First-principles data

K-Ag-Bi compound K5AgBi2 (R-3m) by r2SCAN+rVV10 → effective mass of electrons 0.16 m_0
KY2InTe4 (R-3m) by r2SCAN+rVV10 → effective mass of electrons 0.61 m_0
WYSrNaO6 (F-43m) by DFT-r2SCAN → effective mass of electrons 0.71 m_0
actinium zinc oxide (Ac2ZnO4) (P4/nmm) by DFT-r2SCAN → effective mass of electrons 0.53 m_0
Sb4(AsO4)3(PO4) (P21/m) by DFT-r2SCAN → effective mass of electrons 1.57 m_0
manganese bromide (MnBr2) (P-3m1) by r2SCAN+U+rVV10 → effective mass of electrons 1.56 m_0
ordered GeAs0.75P1.25 (Cm) by DFT-r2SCAN → effective mass of electrons 0.69 m_0
InSI (Pmmn) by r2SCAN+rVV10 → effective mass of electrons 0.53 m_0
Ag2SO4 (Ccce) by r2SCAN+D4 → effective mass of electrons 0.59 m_0
CrSr2SbO6 (C2/m) by r2SCAN+U → effective mass of electrons 0.73 m_0
CuCs2SbCl6 (Fm-3m) by DFT-r2SCAN → effective mass of electrons 0.36 m_0
rosiaite-type SrSb2O6 by DFT-r2SCAN → effective mass of electrons 0.43 m_0
CdCN2 (I-4m2) by DFT-r2SCAN → effective mass of electrons 0.71 m_0
magnesium nickel hydride (Mg2NiH4) (P4_12_12) by r2SCAN, without spin-orbit coupling → effective mass of electrons 0.73 m_0
sodium barium antimonide (NaBaSb) (Pnma) by r2SCAN+rVV10 → effective mass of electrons 0.38 m_0
bismuth niobium oxide (BiNbO4) (P2/c) by DFT-r2SCAN → effective mass of electrons 1.38 m_0
lead zirconium titanium oxide (Pb2ZrTiO6) (R3) by DFT-r2SCAN → effective mass of electrons 1.56 m_0
MoO3 (Cm) by r2SCAN+D4 → effective mass of electrons 0.85 m_0
MgTeO4 (P2/c) by DFT-r2SCAN → effective mass of electrons 0.41 m_0
potassium manganese telluride (K2MnTe2) (Ibam) by r2SCAN+rVV10 → effective mass of electrons 5.82 m_0
sodium silver chloride (NaAgCl2) (P4/mmm) by DFT-r2SCAN → effective mass of electrons 0.33 m_0
lithium calcium iron nitride (LiCaFeN2) (P2_1/c) by DFT-r2SCAN → effective mass of electrons 1.54 m_0
ScGeTe3 (R-3) by DFT-r2SCAN → effective mass of electrons 0.76 m_0
Ga2GeI8 (C2/m) by DFT-r2SCAN → effective mass of electrons 0.57 m_0